First-principles data

monoclinic Li5Ni2Fe5O12 (P2/m) / the RPA on the spins' coupling (on r2SCAN+U's orbitals) / RPA energy difference ΔE = E(AFM) − E(FM) -31 meV per magnetic atom
orthorhombic Sr(VO)2(PO4)2 (Fdd2) / the RPA on the spins' coupling (on r2SCAN+U's orbitals) (remark: too small to rank the orders) / RPA energy difference ΔE = E(AFM) − E(FM) 0.0 meV per magnetic atom